formula & case & method & remark & result \\
\hline
amorphous InGaZnO4 with a low mass density of 5.24 g cm⁻³ & Ga atom (bonded to 4 O; 3.08 Å from the defect) at an O vacancy holding one H (charge +1; as H on metal; the missing O was bonded to 1 In and 2 Zn; nearest metals Zn at 1.8 Å, In at 2.2 Å, Zn at 2.9 Å, Ga at 3.1 Å and Ga at 3.2 Å) & LAK on r2SCAN geometries & such values missed their lab check; a learned potential made the glass & C_Q (e²qQ/h) of ⁷¹Ga 13.1 MHz \\
a-InGaZnO (In:Ga:Zn = 2:2:1) & Ga atom (bonded to 4 O at 1.81 to 1.90 Å) (the lower in coupling of 2 such), pristine, quenched model 3 & HSE06 on r2SCAN geometries & such values missed their lab check; a learned potential made the glass & C_Q (e²qQ/h) of ⁷¹Ga 17.1 MHz \\
amorphous In-Ga-Zn oxide (In:Ga:Zn = 1:3:2) & Ga atom (bonded to 4 O at 1.83 to 1.88 Å) (the lower in coupling of 2 such), defect-free, quenched sample 1 & r2SCAN with semicore states & such values missed their lab check; a learned potential made the glass & C_Q (e²qQ/h) of ⁷¹Ga -17.5 MHz \\
glassy Ga2O3 & Ga atom (bonded to 5 O; 3.90 Å from the defect) at an O vacancy holding one H (charge -1; as H on metal; the missing O was bonded to 3 Ga; nearest metals Ga at 1.7 Å, Ga at 1.9 Å, Ga at 2.3 Å, Ga at 3.4 Å and Ga at 3.6 Å) & r²SCAN & such values missed their lab check; a learned potential made the glass; metals trap two of the electrons, and in HSE06 such forms are almost never as stable as charge +1 & C_Q (e²qQ/h) of ⁷¹Ga -24.5 MHz; asymmetry ηQ of the quadrupole coupling tensor 0.44 \\
amorphous ternary oxide containing indium and gallium in a mole ratio of 3 to 1 & Ga atom (bonded to 4 O; 3.53 Å from the defect) at interstitial H (charge -1; as H on metal; nearest metals In at 1.8 Å, In at 2.0 Å, Ga at 3.3 Å, Ga at 3.4 Å and Ga at 3.5 Å) & HSE06 on r2SCAN geometries & such values missed their lab check; a learned potential made the glass; usually not the lowest form at this charge; includes a lasting rearrangement of the glass & C_Q (e²qQ/h) of ⁷¹Ga 19.3 MHz \\